Simulation summary

Q: What does r²SCAN+rVV10 give for a rearranged form of fluorinated rutile TiO2(110), with terminal F and bridging F, after replacing 0.9 O per nm² by 2 F each (1.15 nm² cell) (remark: sensitive to the slab's thickness)?
A: The vacuum-level shift ΔE_vac from the unmodified surface, with the slab-interior potential as reference is 0.23 eV.